Relaxed structures from a DFT study of interstitial H in amorphous In-Si oxide (In:Si = 14:1)

They can include metastable forms and reference structures, such as a clean host or a free molecule. Learned potentials proposed many of the starting structures, and made any amorphous part.

A periodic cell (HIn56O92Si4, charge +1), relaxed in r2SCAN:
153
Lattice="12.5708 0 0 0 12.5708 0 0 0 12.5708" pbc="T T T"
O 11.143 7.806 0.07
O 10.437 0.499 0.221
In 8.639 5.061 0.205
O 12.217 10.405 0.342
O 1.461 0.329 0.433
O 11.004 5.214 0.569
In 4.994 3.491 0.715
O 7.658 1.321 1.01
In 2.641 6.558 1.015
In 12.058 1.135 1.245
Si 10.931 6.71 1.235
O 4.291 10.396 1.271
O 4.558 5.479 1.397
O 6.384 7.424 1.361
In 3.334 12.319 1.392
O 3.322 2.425 1.516
In 6.772 12.107 1.537
O 1.493 4.952 1.615
O 9.33 6.793 1.639
O 2.115 8.454 1.695
In 8.277 8.683 1.801
O 8.533 4.274 2.077
Si 5.548 6.387 2.337
In 11.789 10.313 2.325
O 11.939 7.106 2.387
O 5.939 2.768 2.53
O 6.951 10.261 2.53
O 5.124 0.26 2.609
H 5.563 1.833 2.559
O 0.455 2.324 2.651
In 8.234 2.345 2.718
O 9.904 9.648 2.707
In 4.972 9.376 2.876
O 11.927 12.306 2.904
O 10.228 1.922 3.026
In 2.202 3.526 2.973
O 4.534 7.343 3.179
Si 1.919 8.694 3.276
O 2.535 12.273 3.282
O 6.428 5.552 3.406
In 8.61 5.673 3.631
O 0.549 9.48 3.676
O 8.162 0.136 3.816
In 11.539 3.29 3.881
O 8.178 7.777 3.869
O 3.139 9.548 3.92
O 3.749 4.516 4.016
O 1.837 7.235 4.051
In 0.892 0.618 4.161
In 12.507 6.323 4.151
O 10.593 5.123 4.38
In 10.373 0.194 4.454
In 4.005 0.559 4.486
In 5.648 3.796 4.459
O 0.758 4.433 4.487
In 7.303 10.895 4.577
O 2.431 2.072 4.715
O 7.761 3.197 4.735
In 9.975 8.93 4.659
In 3.527 6.388 4.926
O 5.658 9.568 4.897
O 10.975 10.768 5.044
O 11.913 1.714 5.216
O 5.358 1.85 5.406
O 11.419 7.624 5.392
In 7.528 1.242 5.649
In 6.933 7.787 5.662
O 8.367 9.607 5.795
In 0.253 10.029 5.784
O 8.246 5.952 5.853
In 3.796 9.825 5.927
O 0.984 11.993 5.893
In 1.966 3.585 6.109
O 4.968 7.188 6.211
O 6.707 12 6.201
O 9.523 1.011 6.26
O 3.78 11.993 6.279
In 10.358 6.061 6.458
O 2.003 9.046 6.511
O 5.774 4.317 6.585
O 2.943 5.313 6.607
In 7.899 4.059 6.84
In 11.089 2.136 7.135
O 0.244 3.555 7.34
O 10.002 4.077 7.289
In 2.001 0.325 7.478
In 5.101 2.394 7.5
O 7.287 2.059 7.645
O 2.892 2.294 7.603
O 9.677 7.775 7.639
O 6.981 8.306 7.714
In 4.606 5.744 7.825
O 12.089 6.032 7.828
O 12.251 9.629 7.788
In 5.391 11.731 7.764
In 8.588 9.837 7.891
O 4.261 9.979 8.063
O 12.491 0.891 8.163
O 9.806 11.495 8.181
Si 0.246 4.726 8.468
In 1.99 9.252 8.597
In 11.829 11.464 8.644
In 8.518 0.515 8.824
In 11.458 7.895 8.799
O 4.73 0.762 8.881
O 7.917 4.725 8.919
O 3.47 7.42 8.891
O 7.093 11.318 8.925
O 1.678 11.367 8.882
O 1.779 4.948 8.98
In 8.098 6.9 9.042
In 5.327 8.479 8.992
O 4.814 3.911 9.085
O 10.171 2.001 9.27
In 9.912 4.23 9.59
O 5.976 6.511 9.565
In 2.924 3.2 9.668
O 0.809 7.869 9.692
O 12.036 4.095 9.8
O 8.355 8.942 9.835
O 10.088 6.434 9.928
In 12.174 1.793 10.184
O 1.781 1.555 10.322
In 6.641 3.698 10.258
O 7.142 1.664 10.429
In 2.335 6.487 10.387
O 11.155 9.423 10.466
O 12.132 12.231 10.612
O 8.954 12.124 10.793
In 5.282 0.605 10.912
O 5.704 9.115 10.985
In 7.45 10.518 10.957
In 1.673 11.92 10.992
O 2.055 9.777 11.119
In 9.588 8.119 11.33
O 8.995 3.537 11.399
O 4.385 2.392 11.542
O 2.329 4.284 11.484
O 8.008 6.72 11.637
In 0.29 8.72 11.728
O 3.676 11.972 11.723
In 8.796 1.429 11.848
In 5.906 6.84 11.759
In 10.612 11.203 11.769
O 3.824 7.324 11.933
In 3.941 9.675 11.971
O 6.351 4.63 12.104
O 1.08 6.707 12.074
O 6.343 11.824 12.114
O 12.549 2.609 12.217
In 2.187 2.252 12.344
In 0.321 4.702 12.39
O 8.757 9.731 12.54

A periodic cell (HIn56O92Si4, charge +1), relaxed in HSE06:
153
Lattice="12.5708 0 0 0 12.5708 0 0 0 12.5708" pbc="T T T"
O 11.144 7.793 0.065
O 10.509 0.548 0.159
In 8.657 5.054 0.21
O 1.494 0.337 0.415
O 12.172 10.394 0.363
O 11.015 5.213 0.549
In 4.981 3.514 0.721
In 2.652 6.563 0.978
O 7.729 1.26 1.059
In 12.115 1.134 1.221
Si 10.941 6.7 1.231
O 4.276 10.37 1.27
O 4.566 5.503 1.391
O 6.385 7.432 1.373
In 3.325 12.282 1.392
O 3.302 2.484 1.507
In 6.75 12.096 1.539
O 1.52 4.965 1.587
O 9.348 6.79 1.654
O 2.126 8.413 1.727
In 8.278 8.678 1.816
O 8.537 4.277 2.08
Si 5.556 6.39 2.345
O 11.965 7.061 2.374
In 11.778 10.333 2.351
H 5.562 1.837 2.535
O 5.943 2.762 2.51
O 6.942 10.264 2.544
O 5.099 0.264 2.58
O 0.437 2.344 2.648
In 8.23 2.357 2.733
O 9.917 9.614 2.717
In 4.972 9.365 2.878
O 11.931 12.329 2.892
In 2.191 3.549 2.966
O 10.2 1.932 3.081
O 4.556 7.341 3.203
Si 1.92 8.678 3.297
O 2.527 12.311 3.276
O 6.437 5.536 3.395
In 8.618 5.681 3.629
O 0.549 9.475 3.674
O 8.168 0.107 3.866
In 11.532 3.292 3.891
O 8.175 7.772 3.887
O 3.138 9.555 3.911
O 3.765 4.515 4.003
O 1.835 7.244 4.111
In 0.883 0.647 4.155
In 12.497 6.329 4.16
O 10.586 5.113 4.386
In 10.365 0.213 4.457
In 3.99 0.589 4.475
In 5.651 3.785 4.459
O 0.755 4.446 4.475
In 7.289 10.886 4.597
O 2.417 2.095 4.705
O 7.739 3.168 4.745
In 9.969 8.94 4.673
In 3.54 6.37 4.927
O 5.644 9.564 4.902
O 10.984 10.778 5.015
O 11.914 1.727 5.223
O 5.349 1.847 5.402
O 11.377 7.601 5.381
In 7.536 1.223 5.667
In 6.937 7.779 5.672
O 8.367 9.609 5.808
In 0.255 10.073 5.773
O 8.246 5.933 5.858
In 3.783 9.893 5.903
O 0.987 12.023 5.881
In 1.954 3.589 6.104
O 5.006 7.118 6.201
O 6.689 11.997 6.207
O 9.535 1.012 6.264
O 3.78 12.024 6.272
In 10.337 6.056 6.465
O 2.002 9.108 6.495
O 5.783 4.283 6.593
O 2.968 5.283 6.603
In 7.895 4.043 6.848
In 11.082 2.135 7.141
O 0.234 3.569 7.32
O 9.987 4.071 7.301
In 1.995 0.328 7.472
In 5.101 2.379 7.496
O 7.288 2.042 7.649
O 2.885 2.286 7.596
O 9.678 7.78 7.65
O 6.985 8.295 7.72
In 4.627 5.724 7.814
O 12.058 6.038 7.836
O 12.242 9.66 7.774
In 5.399 11.727 7.775
In 8.577 9.83 7.909
O 4.288 9.971 8.023
O 12.487 0.89 8.164
O 9.79 11.488 8.209
Si 0.213 4.727 8.458
In 1.982 9.264 8.562
In 11.813 11.481 8.629
In 11.448 7.912 8.799
In 8.514 0.509 8.86
O 4.762 0.759 8.883
O 7.904 4.712 8.932
O 3.47 7.421 8.871
O 7.1 11.319 8.941
O 1.717 11.368 8.872
O 1.741 4.964 8.972
In 8.097 6.896 9.05
In 5.322 8.47 8.981
O 4.797 3.895 9.082
O 10.174 1.983 9.281
In 2.886 3.222 9.631
In 9.893 4.217 9.599
O 5.978 6.516 9.565
O 0.81 7.91 9.668
O 12.008 4.074 9.772
O 8.347 8.933 9.847
O 10.06 6.43 9.928
In 12.176 1.784 10.193
O 1.788 1.561 10.308
In 6.618 3.689 10.258
In 2.32 6.511 10.354
O 7.151 1.672 10.455
O 11.143 9.407 10.477
O 12.161 12.213 10.59
O 8.953 12.117 10.83
In 5.288 0.606 10.917
O 5.684 9.128 10.96
In 7.448 10.508 10.971
In 1.701 11.925 10.968
O 2.037 9.793 11.169
In 9.577 8.112 11.344
O 9.011 3.53 11.42
O 2.333 4.281 11.449
O 4.406 2.376 11.574
O 8.004 6.71 11.671
In 0.274 8.73 11.726
O 3.687 11.961 11.716
In 5.909 6.827 11.759
In 10.633 11.222 11.758
In 8.803 1.429 11.873
O 3.835 7.323 11.913
O 1.087 6.711 12.04
In 3.94 9.675 11.961
O 6.333 4.625 12.089
O 6.348 11.828 12.116
O 0.023 2.618 12.203
In 2.225 2.258 12.319
In 0.343 4.705 12.398
O 8.727 9.698 12.551

A periodic cell (HIn56O92Si4, charge +1), relaxed in r2SCAN:
153
Lattice="12.5708 0 0 0 12.5708 0 0 0 12.5708" pbc="T T T"
O 11.188 7.79 0.06
In 8.649 5.055 0.203
O 1.359 0.345 0.343
O 10.402 0.433 0.261
O 12.28 10.4 0.288
O 11.056 5.201 0.633
In 5.151 3.369 0.874
O 7.598 1.321 0.993
In 2.698 6.585 1.079
In 12.028 1.158 1.2
Si 10.965 6.714 1.249
O 6.486 7.325 1.344
O 4.136 10.448 1.253
In 3.15 12.319 1.296
O 4.607 5.431 1.433
O 3.346 2.209 1.493
O 1.621 4.874 1.552
O 9.366 6.816 1.619
O 2.028 8.474 1.732
In 6.756 12.135 1.663
In 8.335 8.674 1.819
O 8.458 4.341 2.096
In 11.826 10.269 2.241
Si 5.552 6.423 2.348
O 11.966 7.124 2.407
O 7.014 10.162 2.47
O 0.449 2.291 2.62
O 5.966 2.71 2.646
In 8.113 2.401 2.711
O 9.968 9.683 2.795
O 10.178 2.035 2.919
In 2.238 3.43 2.929
In 4.921 9.613 2.928
O 11.871 12.263 2.923
O 4.477 7.447 3.043
O 2.564 12.331 3.227
Si 1.889 8.718 3.317
O 5.411 11.986 3.302
O 6.344 5.681 3.562
In 8.559 5.654 3.685
O 0.505 9.516 3.728
O 8.175 0.166 3.792
In 11.535 3.335 3.823
O 8.23 7.755 3.895
O 3.705 4.472 4.018
O 3.087 9.578 3.993
In 0.878 0.603 4.135
O 1.814 7.264 4.097
In 12.489 6.343 4.194
In 10.307 0.343 4.311
In 5.632 3.759 4.435
O 0.749 4.434 4.409
O 10.582 5.161 4.41
In 4.05 0.485 4.523
In 7.147 10.977 4.554
O 2.428 2.026 4.702
In 9.91 8.907 4.706
O 7.777 3.238 4.792
In 3.553 6.38 4.848
O 5.659 9.499 4.937
O 11.887 1.735 5.146
O 10.839 10.886 5.332
O 11.431 7.694 5.423
O 5.346 1.833 5.457
In 7.511 1.258 5.656
In 6.907 7.785 5.654
O 8.308 9.662 5.778
In 0.316 9.952 5.83
O 0.956 11.945 5.839
O 8.214 5.967 5.898
In 1.974 3.594 6.035
In 3.844 9.687 6.011
O 9.527 1.024 6.196
O 4.892 7.246 6.201
H 10.436 11.097 6.208
O 3.757 11.926 6.322
O 6.762 12.006 6.305
O 2.915 5.334 6.547
In 10.32 6.072 6.472
O 5.738 4.331 6.589
O 2.022 8.994 6.606
In 7.861 4.068 6.878
In 11.075 2.147 7.092
O 0.231 3.569 7.255
O 9.973 4.085 7.309
In 1.978 0.295 7.418
O 2.865 2.273 7.548
In 5.092 2.391 7.509
O 9.65 7.792 7.64
O 7.283 2.058 7.659
O 6.949 8.255 7.731
In 4.553 5.758 7.793
O 12.071 6.048 7.772
O 12.198 9.635 7.775
In 5.366 11.736 7.804
In 8.497 9.819 7.903
O 9.795 11.472 8.042
O 12.481 0.886 8.119
O 4.266 9.957 8.149
Si 0.213 4.73 8.397
In 2.033 9.239 8.684
In 11.805 11.464 8.655
In 8.495 0.505 8.812
In 11.449 7.891 8.783
O 1.633 11.361 8.849
O 4.734 0.783 8.923
O 1.743 4.974 8.905
O 3.478 7.389 8.936
O 7.875 4.681 8.985
O 7.07 11.306 8.978
O 4.737 3.921 9.066
In 8.084 6.868 9.095
In 5.343 8.45 9.067
O 10.161 1.968 9.228
In 2.824 3.211 9.541
In 9.88 4.187 9.603
O 5.964 6.484 9.623
O 12.018 4.069 9.719
O 0.798 7.831 9.7
O 10.105 6.421 9.909
O 8.34 8.942 9.857
In 12.163 1.811 10.151
O 1.782 1.558 10.292
In 6.5 3.679 10.291
O 7.161 1.675 10.44
In 2.34 6.43 10.409
O 11.17 9.426 10.45
O 12.101 12.251 10.595
O 8.964 12.12 10.761
In 1.653 11.933 10.931
In 5.314 0.615 10.959
O 5.73 9.124 11.035
O 2.087 9.773 11.047
In 7.457 10.525 11.018
In 9.616 8.106 11.324
O 2.304 4.276 11.379
O 9.149 3.496 11.482
O 4.513 2.447 11.601
O 8.042 6.706 11.6
In 0.321 8.691 11.703
O 3.64 12.027 11.701
In 5.93 6.783 11.822
In 10.607 11.177 11.762
In 8.793 1.415 11.865
O 3.85 7.337 11.981
In 3.951 9.663 11.967
O 1.129 6.702 12.112
O 12.564 2.624 12.183
O 6.424 4.598 12.154
O 6.323 11.81 12.21
In 2.245 2.283 12.282
In 0.347 4.704 12.409
O 8.857 9.742 12.541

A periodic cell (HIn56O92Si4, charge +1), relaxed in HSE06:
153
Lattice="12.5708 0 0 0 12.5708 0 0 0 12.5708" pbc="T T T"
O 11.188 7.791 0.052
O 10.464 0.473 0.209
In 8.658 5.052 0.203
O 1.378 0.346 0.328
O 12.249 10.386 0.306
O 11.055 5.213 0.589
In 5.113 3.406 0.882
O 7.678 1.26 1.047
In 2.696 6.588 1.042
In 12.072 1.16 1.184
Si 10.97 6.711 1.235
O 4.117 10.402 1.247
O 6.478 7.335 1.343
In 3.126 12.252 1.282
O 4.596 5.467 1.43
O 3.315 2.296 1.492
O 1.619 4.901 1.543
O 9.381 6.825 1.628
In 6.764 12.117 1.678
O 2.036 8.432 1.765
In 8.34 8.676 1.826
O 8.491 4.348 2.095
In 11.82 10.284 2.26
Si 5.557 6.432 2.354
O 11.987 7.079 2.387
O 7.011 10.152 2.487
O 0.428 2.308 2.621
O 5.979 2.734 2.618
In 8.108 2.423 2.719
O 9.982 9.655 2.806
In 2.221 3.464 2.93
In 4.923 9.602 2.931
O 11.873 12.277 2.923
O 10.15 2.044 2.969
O 4.514 7.453 3.088
O 2.57 12.388 3.203
Si 1.889 8.7 3.339
O 5.397 11.979 3.288
O 6.364 5.65 3.528
In 8.568 5.668 3.678
O 0.502 9.506 3.732
O 8.176 0.127 3.835
In 11.525 3.332 3.84
O 8.221 7.753 3.909
O 3.719 4.482 4.008
O 3.08 9.595 3.979
In 0.878 0.635 4.127
In 12.481 6.343 4.189
O 1.815 7.271 4.155
In 10.3 0.358 4.313
In 5.633 3.748 4.43
O 0.743 4.442 4.406
O 10.577 5.149 4.41
In 4.053 0.506 4.507
In 7.131 10.964 4.572
O 2.418 2.048 4.699
In 9.898 8.904 4.716
O 7.755 3.205 4.801
In 3.564 6.37 4.862
O 5.634 9.5 4.955
O 11.888 1.739 5.152
O 10.843 10.881 5.329
O 11.39 7.66 5.406
O 5.341 1.831 5.453
In 7.517 1.238 5.669
In 6.909 7.782 5.668
O 8.305 9.661 5.79
In 0.319 9.993 5.826
O 0.973 11.968 5.818
O 8.218 5.948 5.895
In 1.966 3.596 6.037
In 3.816 9.795 5.985
O 9.537 1.024 6.194
O 4.951 7.154 6.199
H 10.437 11.091 6.196
O 3.759 11.967 6.319
O 6.729 12.006 6.3
In 10.303 6.063 6.473
O 5.749 4.288 6.599
O 2.94 5.304 6.553
O 2.027 9.055 6.598
In 7.861 4.051 6.877
In 11.068 2.139 7.098
O 0.222 3.571 7.24
O 9.962 4.072 7.314
In 1.968 0.306 7.41
In 5.097 2.373 7.51
O 2.863 2.265 7.552
O 9.653 7.793 7.644
O 7.29 2.034 7.664
O 6.96 8.25 7.74
In 4.581 5.728 7.785
O 12.042 6.043 7.779
O 12.189 9.658 7.76
In 5.378 11.734 7.823
In 8.499 9.812 7.918
O 12.475 0.881 8.119
O 4.288 9.954 8.117
O 9.785 11.469 8.066
Si 0.183 4.721 8.387
In 11.794 11.472 8.646
In 2.041 9.251 8.667
In 8.497 0.498 8.843
In 11.441 7.901 8.774
O 1.662 11.368 8.836
O 4.766 0.777 8.934
O 1.706 4.975 8.902
O 3.48 7.382 8.924
O 7.869 4.675 8.987
In 5.339 8.44 9.049
O 7.087 11.309 8.985
O 4.735 3.902 9.073
In 8.085 6.868 9.103
O 10.164 1.952 9.239
In 2.804 3.228 9.521
In 9.864 4.176 9.603
O 5.973 6.493 9.63
O 11.991 4.044 9.695
O 0.797 7.864 9.673
O 10.083 6.422 9.904
O 8.337 8.939 9.867
In 12.163 1.802 10.158
O 1.785 1.568 10.286
In 6.502 3.675 10.295
In 2.32 6.44 10.373
O 7.16 1.682 10.472
O 11.161 9.418 10.453
O 12.125 12.234 10.577
O 8.961 12.118 10.792
In 1.679 11.945 10.903
In 5.318 0.618 10.978
O 5.709 9.153 10.997
In 7.452 10.523 11.027
O 2.077 9.785 11.059
In 9.608 8.105 11.33
O 2.306 4.282 11.358
O 9.135 3.494 11.482
O 4.512 2.426 11.635
O 8.042 6.701 11.626
In 0.305 8.702 11.685
O 3.643 12.022 11.709
In 5.933 6.771 11.824
In 10.619 11.187 11.757
In 8.796 1.415 11.887
O 3.862 7.344 11.968
In 3.945 9.638 11.954
O 6.401 4.599 12.146
O 1.133 6.71 12.075
O 0.026 2.633 12.174
O 6.33 11.817 12.223
In 2.271 2.288 12.268
In 0.363 4.708 12.417
O 8.845 9.73 12.546

A periodic cell (HIn56O92Si4, charge +1), relaxed in r2SCAN:
153
Lattice="12.5708 0 0 0 12.5708 0 0 0 12.5708" pbc="T T T"
O 11.175 7.818 0.108
In 8.654 5.059 0.216
O 10.471 0.473 0.256
O 12.251 10.421 0.341
O 1.541 0.332 0.387
O 11.019 5.212 0.558
In 5.188 3.34 0.906
O 7.639 1.418 0.997
In 2.677 6.501 1.017
In 12.172 1.074 1.168
Si 10.954 6.697 1.252
O 4.04 10.308 1.253
In 3.423 12.348 1.305
O 4.596 5.412 1.448
O 6.392 7.401 1.379
O 1.584 4.821 1.511
O 3.362 2.22 1.557
O 9.355 6.816 1.646
O 2.025 8.355 1.706
In 6.854 12.217 1.692
In 8.273 8.682 1.815
O 8.549 4.348 2.121
In 11.76 10.313 2.307
Si 5.529 6.401 2.368
O 11.98 7.018 2.41
O 6.942 10.239 2.517
O 0.427 2.279 2.653
O 6.016 2.773 2.687
O 9.891 9.661 2.728
In 8.135 2.439 2.76
In 4.945 9.452 2.84
O 5.051 12.402 2.765
In 2.213 3.445 2.928
O 11.912 12.309 2.89
O 10.111 1.943 3.11
O 4.453 7.383 3.119
Si 1.87 8.656 3.272
O 2.449 12.148 3.252
O 6.379 5.666 3.538
H 2.516 11.196 3.515
In 8.595 5.704 3.68
O 0.513 9.474 3.666
O 8.079 0.094 3.777
In 11.492 3.291 3.862
O 8.191 7.796 3.899
O 3.053 9.63 3.883
O 3.689 4.445 4.067
O 1.818 7.25 4.129
In 0.812 0.629 4.193
In 12.487 6.314 4.223
In 10.319 0.197 4.424
O 0.752 4.399 4.428
O 10.586 5.137 4.436
In 4.086 0.573 4.488
In 5.651 3.793 4.471
In 7.246 10.875 4.596
O 2.438 1.971 4.654
In 9.941 8.96 4.687
O 7.781 3.236 4.844
In 3.536 6.357 4.902
O 5.618 9.537 4.872
O 10.948 10.79 5.068
O 11.887 1.736 5.223
O 11.407 7.667 5.42
O 5.364 1.863 5.474
In 7.52 1.248 5.667
In 6.914 7.775 5.682
O 8.321 9.608 5.833
In 0.211 9.982 5.793
O 8.226 5.974 5.898
O 0.98 11.946 5.851
In 1.979 3.576 6.033
In 3.809 9.735 5.955
O 9.511 0.982 6.246
O 4.909 7.242 6.209
O 3.773 11.953 6.234
O 6.691 12.001 6.222
In 10.321 6.085 6.491
O 1.985 9.042 6.525
O 5.753 4.347 6.619
O 2.931 5.305 6.595
In 7.877 4.07 6.894
In 11.057 2.142 7.135
O 0.245 3.568 7.286
O 9.983 4.088 7.335
In 1.999 0.296 7.423
O 2.877 2.274 7.529
In 5.112 2.401 7.534
O 7.289 2.051 7.671
O 9.657 7.792 7.681
O 6.961 8.271 7.747
In 4.58 5.761 7.828
O 12.063 6.049 7.801
O 12.241 9.634 7.811
In 5.367 11.737 7.781
In 8.556 9.827 7.937
O 12.497 0.894 8.133
O 4.263 9.969 8.076
O 9.776 11.492 8.219
Si 0.218 4.735 8.418
In 1.968 9.246 8.615
In 11.809 11.481 8.631
In 11.443 7.895 8.825
O 1.681 11.371 8.849
In 8.492 0.516 8.87
O 4.736 0.777 8.909
O 1.747 4.989 8.921
O 3.462 7.423 8.901
O 7.883 4.697 8.995
In 5.327 8.475 9.034
O 7.051 11.326 8.99
O 4.754 3.902 9.102
In 8.081 6.884 9.114
O 10.183 1.98 9.267
In 2.817 3.22 9.531
In 9.896 4.207 9.618
O 5.946 6.492 9.605
O 0.795 7.845 9.703
O 12.039 4.082 9.76
O 8.337 8.947 9.879
O 10.094 6.423 9.952
In 12.196 1.791 10.164
O 1.823 1.548 10.296
In 6.541 3.677 10.315
O 7.183 1.671 10.447
In 2.334 6.463 10.386
O 11.16 9.414 10.49
O 12.151 12.233 10.603
O 8.948 12.127 10.837
In 5.356 0.586 10.943
In 1.709 11.929 10.944
O 5.715 9.11 11.016
In 7.441 10.526 11.039
O 2.049 9.77 11.062
O 2.329 4.261 11.38
In 9.604 8.116 11.362
O 9.112 3.517 11.467
O 8.015 6.721 11.638
O 4.542 2.385 11.67
In 0.31 8.705 11.745
O 3.721 11.949 11.656
In 5.91 6.786 11.806
In 10.626 11.194 11.763
In 8.842 1.439 11.888
O 3.833 7.291 11.942
In 3.926 9.642 11.929
O 1.095 6.673 12.079
O 0.044 2.583 12.185
O 6.417 4.606 12.173
In 2.318 2.29 12.297
In 0.318 4.676 12.347
O 6.352 11.823 12.262
O 8.792 9.725 12.563

A periodic cell (HIn56O92Si4, charge +1), relaxed in HSE06:
153
Lattice="12.5708 0 0 0 12.5708 0 0 0 12.5708" pbc="T T T"
O 8.758 9.695 0.002
O 11.175 7.801 0.089
O 10.539 0.52 0.188
In 8.659 5.052 0.216
O 1.56 0.339 0.378
O 12.204 10.403 0.36
O 11.027 5.214 0.542
In 5.149 3.371 0.911
In 2.682 6.511 0.985
O 7.722 1.343 1.051
In 12.205 1.088 1.161
Si 10.956 6.692 1.242
O 4.073 10.295 1.252
In 3.412 12.317 1.295
O 4.592 5.441 1.44
O 6.384 7.411 1.385
O 1.587 4.856 1.508
O 3.329 2.296 1.551
O 9.364 6.82 1.648
O 2.054 8.33 1.738
In 6.826 12.199 1.695
In 8.272 8.683 1.83
O 8.578 4.35 2.119
In 11.751 10.331 2.332
Si 5.536 6.402 2.373
O 11.988 6.996 2.395
O 6.925 10.24 2.541
O 0.41 2.302 2.655
O 6.034 2.802 2.655
O 9.9 9.637 2.738
O 5.02 12.466 2.726
In 8.136 2.453 2.763
In 4.943 9.421 2.847
In 2.197 3.481 2.929
O 11.914 12.329 2.883
O 10.092 1.949 3.154
O 4.48 7.374 3.156
O 2.439 12.162 3.245
Si 1.875 8.647 3.294
O 6.4 5.64 3.51
H 2.5 11.214 3.507
In 8.608 5.713 3.669
O 0.513 9.468 3.666
O 8.083 0.06 3.826
In 11.483 3.29 3.877
O 8.188 7.791 3.912
O 3.05 9.644 3.876
O 3.706 4.453 4.055
In 0.804 0.655 4.186
In 12.48 6.318 4.213
O 1.82 7.258 4.174
In 10.308 0.207 4.429
O 0.751 4.412 4.432
O 10.586 5.127 4.433
In 4.071 0.601 4.472
In 5.657 3.78 4.463
O 2.426 1.991 4.647
In 7.233 10.859 4.621
In 9.939 8.964 4.697
O 7.764 3.202 4.851
In 3.542 6.344 4.917
O 5.598 9.533 4.885
O 10.957 10.794 5.041
O 11.887 1.745 5.23
O 11.371 7.637 5.402
O 5.359 1.857 5.467
In 7.526 1.226 5.679
In 6.925 7.759 5.696
O 8.325 9.603 5.845
In 0.216 10.026 5.786
O 0.991 11.974 5.838
O 8.234 5.954 5.895
In 3.789 9.829 5.933
In 1.969 3.575 6.037
O 9.521 0.981 6.249
O 4.966 7.149 6.205
O 3.774 11.992 6.226
O 6.675 11.994 6.232
In 10.31 6.077 6.493
O 1.988 9.1 6.511
O 5.766 4.305 6.626
O 2.957 5.271 6.602
In 7.879 4.049 6.891
In 11.052 2.135 7.142
O 0.238 3.571 7.278
O 9.974 4.077 7.34
In 1.99 0.302 7.423
O 2.871 2.266 7.531
In 5.115 2.384 7.529
O 7.293 2.028 7.675
O 9.663 7.793 7.686
In 4.61 5.732 7.821
O 12.038 6.046 7.812
O 6.97 8.261 7.755
O 12.235 9.661 7.797
In 5.38 11.734 7.798
In 8.551 9.817 7.952
O 4.293 9.965 8.037
O 12.49 0.883 8.135
O 9.761 11.484 8.239
Si 0.192 4.729 8.414
In 1.965 9.257 8.587
In 11.788 11.491 8.622
In 11.434 7.907 8.822
O 1.728 11.371 8.843
In 8.488 0.508 8.898
O 4.765 0.772 8.914
O 1.715 4.994 8.924
O 3.462 7.423 8.886
O 7.877 4.688 8.995
In 5.321 8.465 9.019
O 7.063 11.327 9.003
O 4.751 3.88 9.104
In 8.079 6.881 9.121
O 10.187 1.963 9.276
In 2.797 3.237 9.514
In 9.882 4.198 9.62
O 5.949 6.495 9.604
O 12.013 4.061 9.74
O 0.795 7.882 9.678
O 10.069 6.423 9.947
O 8.331 8.938 9.889
In 12.194 1.781 10.176
O 1.823 1.558 10.287
In 6.542 3.671 10.314
In 2.32 6.484 10.355
O 7.186 1.674 10.469
O 11.147 9.404 10.495
O 12.178 12.215 10.581
In 1.733 11.934 10.924
O 8.95 12.117 10.865
In 5.357 0.588 10.952
O 5.689 9.132 10.983
In 7.436 10.517 11.048
O 2.036 9.783 11.103
O 2.332 4.262 11.366
In 9.589 8.112 11.371
O 9.103 3.513 11.471
O 4.544 2.36 11.702
O 8.008 6.708 11.659
In 0.291 8.717 11.734
O 3.725 11.945 11.662
In 5.91 6.771 11.804
In 10.646 11.212 11.752
In 8.844 1.435 11.905
O 3.843 7.292 11.926
In 3.923 9.634 11.93
O 1.103 6.683 12.046
O 0.075 2.597 12.178
O 6.395 4.6 12.159
In 2.334 2.295 12.28
O 6.36 11.832 12.256
In 0.337 4.684 12.363
